1. Mo(CH3C(CH2)(CH3)N) adsorbed on Mo/N-terminated β-Mo2N(001): rev-vdW-DF2 net Bader charge on the adsorbate -0.68 e, work function change on adsorption (one adsorbate per 1.08 nm²) -0.28 eV, highest harmonic wavenumber of the adsorbate 3014 cm-1
2. baddeleyite (zirconium dioxide), silicon substituting for zirconium (SiZr), μ_tot(q = +1) = 1 μB, μ_tot(q = 0) = 0 μB, q = 0 in a metastable atomic configuration: HISS (remark: it has rearranged away from the named sites; such values missed their lab check) vertical emission energy if radiative (electron capture at charge +1) 2.86 eV, vertical photoionization energy (electron release from charge 0) 6.06 eV
3. a-InGaZnO (In:Ga:Zn = 1:2:1), O atom (neighbours Ga at 1.81 Å (which has 4 O), Zn at 1.95 Å (4 O), In at 2.28 Å (4 O); 3.19 Å from the defect) at an O vacancy (charge 0; the missing O was bonded to 1 In and 2 Ga; nearest metals Ga at 1.4 Å, In at 1.7 Å, Ga at 2.9 Å, Zn at 3.3 Å and Ga at 3.4 Å), 1 eV broadening applied, energy calibrant: measured ZnO peak: r2SCAN with half a core hole (remark: such values missed their lab check; a learned potential made the glass) onset of the O K-edge absorption (where the cross-section reaches 0.25 Mb) 531.30 eV, centroid of the O K-edge absorption (over 528 to 548 eV) 538.62 eV, peak energy of the O K-edge absorption (1st of 2 peaks) 537.5 eV, peak energy of the O K-edge absorption (2nd of 2 peaks) 545.2 eV
4. a single Cu adatom on Cu(100) with Au in a quarter of its top layer: transition-state theory on PBEsol with r2SCAN+rVV10's prefactor (remark: not checked against measurements; the added element's arrangement is assumed; the prefactor is assumed, and may be tenfold off) rate per path of exchange with a surface atom (25 °C) 31 s⁻¹, rate per path of exchange with a surface atom (100 °C) 5200 s⁻¹, rate per path of exchange with a surface atom (250 °C) 1.8e+06 s⁻¹, rate per path of exchange with a surface atom (400 °C) 4.6e+07 s⁻¹
5. OH- and NH-terminated β-Si₃N₄(0001) (6.0 OH/nm², 6.0 NH/nm²), reaction OH* + Hacac → acac* + H2O (Hacac = acetylacetone (enol)), supercell area 1.50 nm², p_gas = 10 Pa: transition-state theory on rev-vdW-DF2//r2SCAN+rVV10 (remark: this method missed its lab check on sticking probabilities; the slab has a lower form) log10 of the net rate per site in s⁻¹, ignoring competing reactions (150 °C) -18.3, log10 of the net rate per site in s⁻¹, ignoring competing reactions (250 °C) -15.1, log10 of the net rate per site in s⁻¹, ignoring competing reactions (350 °C) -12.9, log10 of the net rate per site in s⁻¹, ignoring competing reactions (450 °C) -11.2
6. methylated amorphous SiO₂ with 2.8 Si-CH₃/nm² and 1.4 OH/nm² (model of SiOCH), H2O adsorbed on a full inhibitor layer of (dimethylamino)trimethylsilane (bound by SiMe3(NMe2) + H* → SiC3H9* + C2H7N; 0.7 per nm²), supercell area 1.45 nm², p_gas = 10 Pa: transition-state theory on HSE06-D3(BJ)//r2SCAN+rVV10 (remark: r2SCAN+rVV10 missed its lab check on layers' densities and losses; one patch of a glass that a learned potential made; the slab may have a lower form) log10 of the equilibrium fractional coverage by the intact molecule, ignoring reactions (250 °C) -7.9
7. elementary step *HF → *F + *H on the Al/Rh-terminated (110) surface of RhAl: harmonic transition-state theory on optB88-vdW//rev-vdW-DF2 (remark: the same calculation in rev-vdW-DF2 missed its lab check on barriers) log10 of the forward rate constant in s⁻¹ (200 °C) 11.6, log10 of the forward rate constant in s⁻¹ (300 °C) 11.5, log10 of the forward rate constant in s⁻¹ (400 °C) 11.5, log10 of the backward rate constant in s⁻¹ (300 °C, per site at unit coverages) 1.9, log10 of the reaction probability per collision from the gas (300 °C) -0.3
8. HfCp(NH) adsorbed on Hf/N-terminated HfN(100): rev-vdW-DF2 (remark: this method missed its lab check; the program warned about an electronic state) formation energy (against Hf(s), CH4(g), NH3(g) and H2(g)) 3.02 eV